DFT results

Q: What does r2SCAN+rVV10 give for the Ni$_{2}$SnSb (1 0 0) surface (Pmmn) (thickness t = 11.9 Å) (remark: doubtful: it includes the strain energy of another functional's geometry)?
A: The E$_{surf}$ is 1.49 J/m^2.

Task: estimate the r2SCAN result for BaSrLa$_{2}$V$_{2}$O$_{8}$ (Amm2).
Answer: DOS near E$_{F}$ (about ±0.4 eV) 0.240 states/eV per atom, spin polarization P close to the Fermi level 98.80 % and largest atomic spin magnetic moment 1.545 μ_B

Q: What does HSE06+D3(BJ) give for neutral interstitial tin (Sn$_\text{i}$) in Sn$_{2}$GeS$_{3}$Se$_{3}$ (P3m1) (calculated in a cell of 36 atoms)?
A: The calculated energy separation between the highest filled and lowest empty states is 0.000 eV.

Q: What does PBEsol give for the (100) surface of Mg7Sn (I4/mmm) (6.7 Å film)?
A: The E$_{surf}$ is 0.76 J/m^2.

Task: estimate the r2SCAN+rVV10 result for the (0 1 0) face of Cu$_{2}$GeS$_{3}$ (copper germanium sulfide) (Cmc2$_{1}$) (thickness t = 9.6 Å).
Answer: ionization potential 5.11 eV

Task: estimate the SevenNet-l3i5 (machine-learned potential) result for Ti$_{2}$Pt$_{12}$ZnGa (I4/mmm).
Answer: formation enthalpy -0.68 eV per atom

Task: estimate the HSE12s result for the (10-10) surface of ScPd6Sn2 (P-62m) (19.4 Å film).
Answer: DOS near E$_{F}$ (about ±0.2 eV) 0.246 states/eV per atom

Q: What does LDA give for the Pb$_{3}$S$_{2}$Te (0 1 0) surface (C2/c) (thickness t = 6.5 Å) (remark: doubtful: it includes the strain energy of another functional's geometry)?
A: The E$_{surf}$ is 0.59 J/m^2.

Q: What does PBEsol give for the Sc$_{2}$SbS (0 0 1) surface (Pnma) (thickness t = 6.5 Å)?
A: The E$_{surf}$ is 1.49 J/m^2.

Task: estimate the r2SCAN result for Y$_{6}$PSb$_{5}$ (C2/m).
Answer: formation enthalpy -1.46 eV per atom

Q: What does r2SCAN+D3(BJ) give for HfCl2Br2 (P2/c)?
A: The cell parameter along the c axis is 6.167 Å, the mass per unit volume is 4.545 g cm⁻³, the ⟨d$_{NN}$⟩ is 2.459 Å, the ∠(a, c) of the conventional cell is 103.7 degrees and the average nearest-neighbor distance around Hf (CN = 6) is 2.519 Å.

Task: estimate the optPBE-vdW result for a vanadium dopant on a niobium site in HfNb$_{2}$Fe$_{9}$ (R$\bar{3}$m) (sublattice concentration 1/6) (remark: doubtful).
Answer: DOS near E$_{F}$ (about ±0.4 eV) 1.248 states/eV per atom, spin polarization P close to the Fermi level -11.08 %, net spin magnetisation per cell 27.28 μ_B and largest atomic spin magnetic moment 1.499 μ_B